DFT results

According to rev-vdW-DF2//r2SCAN+rVV10, tetrakis(ethylmethylamido)hafnium adsorbed on β-phase Si3N4(0001) covered by 6.0 OH and 6.0 NH per nm² (supercell area of 1.50 nm²) (remark: not checked against measurements; the slab has a lower form) has an adsorption energy for molecular (undissociated) adsorption, negative if favourable of -1.01 eV.
At the r2SCAN + Boltzmann transport with a constant mean free path level, Ru2LuSi2 in I4/mmm (at the r2SCAN equilibrium geometry) (remark: this method missed its lab check) shows an apparent carrier conc. n_Hall at 295 K (from magnitude of avg. RH) of 3.98 ×10²² cm⁻³ and a μH(295 K) per nm of mean free path of 1.20 cm²/(V s).
At the DFT (PBEsol) level, a chlorine interstitial defect in cubic Y2O3 (most stable configuration on the diffusion path) (remark: a rival form or path lies close; not checked against measurements) shows an Ω_rel for q = -1 with EF at the valence-band maximum of 17.4 Å^3 and a relaxation volume for q = -1, EF at the CBM of 13.3 Å^3.
According to scalar-relativistic r2SCAN, a single gas-phase pair of neutral He and Te atoms (spin treatment: unrestricted, state: lowest found) has a ⟨S²⟩ at 1.4 Å of 0.00, a ⟨S²⟩ at 1.5 Å of 0.00, a ⟨S²⟩ at 1.6 Å of 0.00, a ⟨S²⟩ at 1.8 Å of 0.00, a ⟨S²⟩ at 2 Å of 2.01 and a ⟨S²⟩ at 2.2 Å of 2.01.
At the r2SCAN+rVV10 level, the reaction O-H* + MoO2Cl2 → O-MoO2Cl* + HCl at a full inhibitor layer of acetic acid (bound by AcOH + OH* → C2H3O2* + H2O; 5.4 per nm²), less one molecule per cell, on a-Al2O3 slab with 7.2 surface OH per nm² (supercell area of 1.11 nm²) (remark: one patch of a glass that a learned potential made; the reference layer relaxed to a lower form; the slab has a lower form) shows a Bader partial charge on the reacting O atom in the transition-state structure of -1.41 e, a Bader partial charge on the reacting H atom in the transition-state structure of 0.48 e, a Bader partial charge on the reacting Mo atom in the transition-state structure of 2.58 e and a Bader partial charge on the reacting Cl atom in the transition-state structure of -0.55 e.
At the optB88-vdW//rev-vdW-DF2 level, the surface reaction PH(ads) → H(ads) + P(ads) on Al/Rh-terminated RhAl(110) (remark: not checked against measurements) shows a reaction energy with each species adsorbed separately of -0.18 eV.
According to DD-PBE0, nitrogen incorporated in place of oxygen in an amorphous oxide of In, Ga and Zn in the atomic ratio 2:1:1 (parent site O, CN = 3: Ga (1.87 Å), In (2.05 Å), In (2.14 Å)) (remark: a learned potential made the glass; not checked against measurements, and a related check on crystals missed; a single hole may be bound too weakly; one site in one model) has a (0/+1) charge transition level below the CBM of 1.71 eV, a (-1/0) charge transition level below the CBM of 0.71 eV, a (0/+1) charge transition level above the VBM of 1.27 eV and a (-1/0) charge transition level above the VBM of 2.27 eV.
At the r2SCAN meta-GGA level, a hydrogen interstitial defect in zinc-blende BP (q = +1) (remark: rough, as an atom is too loosely held to be harmonic; its structure depends on the supercell's size) shows a radial force constant of the shortest H–B pair of 7.5 eV/Å², a radial force constant of the shortest H–P pair of 10.3 eV/Å², a bond-stretching force constant between hydrogen and its 2nd closest phosphorus atom of 2.1 eV/Å², a bond-stretching force constant between hydrogen and its 2nd closest boron atom of 1.6 eV/Å² and a spring constant for stretching between hydrogen and the 3rd closest boron atom of 1.6 eV/Å².
At the transition-state theory on PBE0-D3(BJ) level, the gas-phase reaction SiMe3(NEt2) + HF → SiMe2F(NEt2) + CH4 (remark: not checked against measurements; the barrier from the reactants' complex may be much higher) shows a base-10 logarithm of the per-molecule reaction rate in s⁻¹ at 200 °C and p(co-reactant) = 100 Pa of -12.2, a base-10 logarithm of the per-molecule reaction rate in s⁻¹ at 300 °C and p(co-reactant) = 100 Pa of -9.7 and a base-10 logarithm of the per-molecule reaction rate in s⁻¹ at 400 °C and p(co-reactant) = 100 Pa of -8.0.
At the optB88-vdW//PBE0-D3(BJ) level, the gas-phase reaction Al(C2H5)Cl2 → AlHCl2 + C2H4 (remark: the same calculation in ωB97M-V missed its lab check on main-group barriers) shows an activation enthalpy at 298 K (one step) of 135.8 kJ mol⁻¹.
According to HSE06-D3(BJ)//r2SCAN+rVV10, the reaction Zr* + F* + HNMe2(g) → Zr(NMe2)* + HF(g) at a top Zr atom (originally bonded to 6 F) on (-111) face of β-ZrF4 (cell area 1.80 nm²) (remark: not checked against measurements) has a reaction energy of the ligand's uptake of 0.73 eV.
At the B2GP-PLYP-D3(BJ)//ωB97X-D3(BJ) level, the gas-phase dissociative electron attachment e⁻ + In(OMe)3 → In(OMe)2 + OCH3⁻ (remark: not checked against measurements) shows a 0 K thermochemical limit for the reaction of 1.33 eV.
At the HSE06 hybrid DFT level, a vacant Sn site in a free-standing single puckered layer of SnS (remark: such values missed their lab check) shows a (-2/0) charge transition level above the VBM of 1.18 eV, a (-2/0) charge transition level below the CBM of 1.05 eV and an ε(0/-2) vs. vacuum of -4.03 eV.
According to one-shot HSE06 on r2SCAN+rVV10 orbitals and geometries, a free-standing ZrO2 slab (parent phase: polar orthorhombic Pca21, orientation: (001), cation layers: 6) (polar c axis, 1×2 supercell, 1 OH⁻ adsorbed on the positive surface and as many H⁺ on the negative surface per 53 Å² cell) (remark: not checked against measurements; sensitive to the arrangement of H; the k-mesh can miss a band edge) has an ionization energy I at the face with positive polarization charge of 8.79 eV, an E_vac − E_VBM at the negative polar surface of 7.57 eV, an Eea (positively polarised face) of 3.60 eV, an electron affinity (negative polarization face) of 2.38 eV and a calculated band-gap energy (counting any surface states) of 5.19 eV.
According to RPBE on r2SCAN geometries, Ta-site Y in amorphous Ta2N (mean across local environments, one per site) (remark: not checked against measurements; a learned potential made the glass; only 2 sites gave a value; sites were chosen for an easy hop of the host's atom) has an Eb(solute–V_Ta), neighbouring pair, positive for attraction of 1.37 eV.
According to r2SCAN+rVV10//rev-vdW-DF2, MoO2Br2* + H* → MoO2Br* + HBr* over Mo(110) at an H precoverage of 10.7 per nm² (A = 1.12 nm²) (remark: the same calculation in rev-vdW-DF2 missed its lab check on clean surfaces' barriers; only an estimate, as no saddle converged; the clean surface's value is doubtful) has a change in transition-state energy from the clean surface, with both energies relative to the gas of 2.06 eV.
At the r2SCAN meta-GGA level, a palladium interstitial in AlPd in P213 (remark: this method missed its lab check on diffusion in compounds) shows an E_mig of 0.69 eV and an activation energy for diffusion (formation + migration), stoichiometric crystal at 300 °C of 4.11 eV.
According to DD-r2SCAN, nickel replacing hafnium in monoclinic HfO2 (total magnetic moment 1 μB for q = -1 and 2 μB for q = -2) (remark: the spin is unsure; such values missed their lab check) has a vertical photoluminescence energy for electron capture at charge -1 of 3.70 eV and a vertical photoionization energy for electron emission from charge state -2 of 5.94 eV.
At the r2SCAN meta-GGA level, the Ti-F complex (substitutional Ti and off-center substitutional F on two Al sites) in Al in Fm-3m (108-site supercell, pair separation 4.97 Å, lattice-site separation 3.99 Å, no common host neighbors, F coordinated by 3 Al) shows a V_rel(pair) − ΣV_rel(isolated defects) of 0.2 Å^3, a greatest distance moved by a host atom of 0.18 Å, a q_Bader(Ti) of 0.91 e, a minimum Ti-Al distance of 2.78 Å, a displacement of Ti from the ideal lattice site of 0.04 Å and a q_Bader(F) of -1.05 e.
At the r2SCAN+rVV10 level, the copper (100) surface with a quarter of its top-layer atoms replaced by germanium (remark: the added element's arrangement is assumed) shows a WF of 4.62 eV.
At the rev-vdW-DF2 level, a 2-atom Co cluster on α-cristobalite SiO2(101) with 4.9 F per nm² (unreacted with the surface) (remark: the same calculation in r2SCAN+rVV10 missed its lab check; the flat form isn't level) shows an energy of the heaped or upright form less the flat-lying form of 0.14 eV.
At the r2SCAN+rVV10 level, the reaction C5H7O2* + H* → Hacac at a full inhibitor layer of acetylacetone (enol) (bound by Hacac + OH* → C5H7O2* + H2O; 3.1 per nm²) on a-Ta2O5 slab with 4.7 surface OH per nm² (supercell area of 1.27 nm²) (remark: this method missed its lab check on layers' densities and losses; one patch of a glass that a learned potential made; other bonds change too; the slab has a lower form) shows a reaction energy with products at infinite separation of 1.11 eV.
According to r2SCAN meta-GGA, N_O in a-InGaZnO4 (cooling rate 270 K/ps) (charge -1, as a nitride ion, with N bonded to Ga at 1.88 Å, Ga at 1.96 Å, In at 2.09 Å, In at 2.21 Å) (remark: a learned potential made the glass) has a highest harmonic vibrational frequency of the defect atoms (host fixed) of 801 cm-1 and a net Bader charge of that nitrogen atom of -1.56 e.
According to ωB97M-V//PBE0-D3(BJ), the gas-phase reaction Li(OAc) → Li + OAc (remark: not checked against measurements) has a bond dissociation enthalpy at 298 K of 514.1 kJ mol⁻¹, a reaction free energy at 298 K and 1 bar of 477 kJ mol⁻¹, a reaction free energy at 500 K and 1 bar of 452 kJ mol⁻¹ and a reaction free energy at 700 K and 1 bar of 426 kJ mol⁻¹.